{"compound": "β1-Ni3Si", "method": "AM05", "density of states within about 0.4 eV of the Fermi level [states/eV per atom]": 0.642}
{"compound": "CaFeB", "space_group": "P4/nmm", "system": "neutral Ca interstitial, 24-atom cell", "method": "revTPSS", "density of states within about 0.4 eV of the Fermi level [states/eV per atom]": 0.667, "spin polarisation near the Fermi level [%]": -31.57, "net spin moment of the cell [μB]": 5.999, "largest spin moment on one atom [μB]": 0.885}
{"compound": "ordered Mg0.5Zn0.5Pd", "space_group": "I4/mmm, tetragonal", "system": "neutral Mg-on-Zn antisite defect (MgZn), 32 atoms per supercell", "method": "r²SCAN+SOC", "density of states within about 0.4 eV of the Fermi level [states/eV per atom]": 0.255}
{"compound": "CuGe2P3", "space_group": "Imm2, orthorhombic", "system": "neutral Cu monovacancy (VCu), 30 atoms per supercell", "method": "LDA", "density of states within about 0.4 eV of the Fermi level [states/eV per atom]": 0.129}
{"compound": "Nb2RuIr9", "space_group": "P4/mmm", "system": "neutral Ru vacancy, 48-atom cell", "method": "HSE06", "density of states within about 0.4 eV of the Fermi level [states/eV per atom]": 0.473}
{"compound": "Bi6Ce2LaSn3", "space_group": "C2/m, monoclinic", "method": "r²SCAN", "density of states within about 0.4 eV of the Fermi level [states/eV per atom]": 1.348, "highest zone-centre vibration of the computed cell [cm⁻¹]": 117.8, "energy of mixing from LaSnBi2 and CeSnBi2 in the P4/mmm structure [meV/atom]": -1.680}
{"compound": "LaSi8Zr15", "space_group": "Imm2, orthorhombic", "method": "PBEsol", "density of states within about 0.4 eV of the Fermi level [states/eV per atom]": 0.680}
{"compound": "AlCu6Li", "space_group": "P4/mmm, tetragonal", "method": "WC", "density of states within about 0.4 eV of the Fermi level [states/eV per atom]": 0.296}